- Ag4In3 in No. 107: MACE-MPA-0 (machine-learned potential) (remark: doubtful: it relaxed to a cell whose proportions differ from the given one's by over 8%) C11 51.02 GPa, C12 50.73 GPa, C13 49.58 GPa, C33 53.10 GPa, C44 -14.44 GPa
- RuPd3Ge2Si2 in No. 99: PET-OMat-S (machine-learned potential) C11 156.1 GPa, C12 160.8 GPa, C13 123.9 GPa, C33 203.9 GPa, C44 75.50 GPa
- Al9Tl3N2 in P-3m1: SevenNet-l3i5 (machine-learned potential) C11 22.20 GPa, C12 115.8 GPa, C13 37.38 GPa, C33 73.29 GPa, C44 -1.95 GPa
- Hf3Rh in No. 223: r²SCAN (remark: doubtful: the cell is unstable against strain in DFT) C11 169.0 GPa, C12 135.4 GPa, C44 -51.82 GPa
- Pt2Cu3Al5 in No. 123: MACE-MPA-0 (machine-learned potential) C11 121.2 GPa, C12 146.5 GPa, C13 127.5 GPa, C33 223.7 GPa, C44 77.60 GPa
- Cs2LiRhF6 in No. 225: SG4 C11 38.93 GPa, C12 39.44 GPa, C44 29.58 GPa
- Al2BN2As in No. 156: MACE-MPA-0 (machine-learned potential) C11 -316.7 GPa, C12 613.6 GPa, C13 62.32 GPa, C33 190.3 GPa, C44 13.51 GPa
- Ru5Co3 in No. 229: PET-OMat-S (machine-learned potential) (remark: doubtful: the cell is unstable against strain in DFT) C11 142.0 GPa, C12 250.6 GPa, C44 141.2 GPa
- Cs2RbNbOF5 in No. 107: SevenNet-0 (machine-learned potential) C11 38.41 GPa, C12 28.48 GPa, C13 11.81 GPa, C33 51.55 GPa, C44 -4.02 GPa
- Ni5FeCo4 in No. 123: MEAM (force field) (remark: doubtful: the cell is unstable against strain in DFT) C11 104.1 GPa, C12 254.2 GPa, C13 169.1 GPa, C33 275.5 GPa, C44 108.2 GPa
- Au2In2Sb in No. 156: PET-OMAD-S (machine-learned potential) C11 71.35 GPa, C12 75.39 GPa, C13 58.41 GPa, C33 75.98 GPa, C44 11.12 GPa
- FeGa6Ge2 in No. 189: MACE-MPA-0 (machine-learned potential) C11 69.82 GPa, C12 69.41 GPa, C13 49.81 GPa, C33 64.41 GPa, C44 14.98 GPa
- PbCdSe2 in P3m1: GGA-PBEsol C11 46.12 GPa, C12 28.16 GPa, C13 29.52 GPa, C33 58.22 GPa, C44 -28.24 GPa
- TaV3O8 in No. 148, at the lattice parameters of TaIr3O8: MACE-MPA-0 (machine-learned potential) C11 245.8 GPa, C12 209.4 GPa, C13 177.1 GPa, C33 136.8 GPa, C44 63.67 GPa
- PdAuSn in No. 216: SevenNet-0 (machine-learned potential) C11 61.71 GPa, C12 94.33 GPa, C44 -26.74 GPa
- WNiCoCu in No. 216: GGA-PBEsol (remark: doubtful: the cell is unstable against strain in DFT) C11 223.6 GPa, C12 268.4 GPa, C44 135.0 GPa
- Re4Fe2PtPd3 in No. 99: PET-OMat-S (machine-learned potential) C11 181.5 GPa, C12 326.2 GPa, C13 199.8 GPa, C33 337.3 GPa, C44 136.7 GPa
- CsAsO2 in No. 152: GGA-PBEsol (remark: doubtful: the cell is unstable against strain in DFT) C11 -138.0 GPa, C12 185.8 GPa, C13 4.40 GPa, C33 49.03 GPa, C44 4.09 GPa
- Ba2SrMoO6 in No. 225: GGA-PBEsol C11 241.8 GPa, C12 51.57 GPa, C44 10.37 GPa
- Sc4Al2O in No. 139: MACE-MPA-0 (machine-learned potential) C11 137.6 GPa, C12 65.63 GPa, C13 41.78 GPa, C33 149.0 GPa, C44 -3.07 GPa
- MnPt2Sb in Fm-3m: PET-OMat-S (machine-learned potential) (remark: doubtful: the cell is unstable against strain in DFT) C11 103.9 GPa, C12 135.4 GPa, C44 31.89 GPa
- Ni2CuPb in No. 225: PET-OMat-S (machine-learned potential) C11 117.5 GPa, C12 129.8 GPa, C44 50.08 GPa
- TiRhPdGa in F-43m, on the lattice of MnRhPdGa: PET-OMat-S (machine-learned potential) C11 160.4 GPa, C12 221.7 GPa, C44 77.79 GPa
- CsBaAs in P-62m: r²SCAN (remark: doubtful: the cell is unstable against strain in DFT) C11 17.72 GPa, C12 40.13 GPa, C13 12.23 GPa, C33 37.48 GPa, C44 3.42 GPa
- Sb3AlN2As2 in No. 156: GGA-PBEsol (remark: doubtful: the cell is unstable against strain in DFT) C11 88.05 GPa, C12 34.37 GPa, C13 6.53 GPa, C33 21.83 GPa, C44 -10.15 GPa
- YPd4Cu2Ga in No. 166: PET-OMAD-S (machine-learned potential) C11 202.4 GPa, C12 123.5 GPa, C13 100.2 GPa, C33 166.1 GPa, C44 16.60 GPa
- YTaGe in No. 129: PET-MAD-S 1.6 (machine-learned potential) C11 117.4 GPa, C12 124.6 GPa, C13 41.69 GPa, C33 137.4 GPa, C44 54.49 GPa
- Co2Pt3Ni2 in No. 160: SevenNet-l3i5 (machine-learned potential) C11 270.3 GPa, C12 170.7 GPa, C13 136.3 GPa, C33 215.2 GPa, C44 -22.73 GPa
- SrBa2As2 in No. 164: SevenNet-0 (machine-learned potential) C11 28.69 GPa, C12 23.17 GPa, C13 21.37 GPa, C33 25.95 GPa, C44 12.43 GPa
- Mg2BiI in No. 123: PET-OMat-S (machine-learned potential) C11 38.09 GPa, C12 55.18 GPa, C13 16.75 GPa, C33 85.42 GPa, C44 14.52 GPa
- CdZn in Pm-3m: PBEsol+D3(BJ) (remark: doubtful: the cell is unstable against strain in DFT) C11 51.38 GPa, C12 95.36 GPa, C44 1.87 GPa
- KInO2 in No. 166, at the lattice parameters of AgInO2: SevenNet-l3i5 (machine-learned potential) C11 184.9 GPa, C12 80.02 GPa, C13 90.82 GPa, C33 331.1 GPa, C44 -72.64 GPa